Simulation summary

- an adlayer of NO on Ir(211), 1.09 nm² cell: rev-vdW-DF2 work function (12.8 per nm²) 5.36 eV, mean Bader charge per adsorbate (12.8 per nm²) -0.32 e, work function (13.7 per nm²) 5.62 eV, mean Bader charge per adsorbate (13.7 per nm²) -0.36 e, work function (14.6 per nm²) 5.38 eV, mean Bader charge per adsorbate (14.6 per nm²) -0.30 e
- pseudomorphic silver on iridium (100), 1 monolayer: r2SCAN+rVV10 work function 4.50 eV, shortest distance from the first layer to substrate Ir 2.87 Å, Bader charge per atom of the first layer 0.06 e, magnitude of the top layer's Hirshfeld spin moment per atom 0.00 μB, top layer's d-band centre relative to the Fermi level -4.21 eV
- coherently strained Ag film on clean Ta-terminated θ-TaN(0001), 1 monolayer: r2SCAN+rVV10 (remark: the slab's magnetism may be an artefact) work function 4.52 eV, shortest distance from the first layer to substrate Ta 2.90 Å, Bader charge per atom of the first layer -0.29 e, magnitude of the top layer's Hirshfeld spin moment per atom 0.10 μB, top layer's d-band centre relative to the Fermi level -4.60 eV
- overlayer of I atoms on HfSi(210) (Si termination, b < c < a), 1.07 nm² cell: rev-vdW-DF2 work function (3.7 per nm²) 4.77 eV, mean Bader charge per adsorbate (3.7 per nm²) -0.49 e, work function (4.7 per nm²) 5.13 eV, mean Bader charge per adsorbate (4.7 per nm²) -0.46 e, work function (5.6 per nm²) 5.20 eV, mean Bader charge per adsorbate (5.6 per nm²) -0.44 e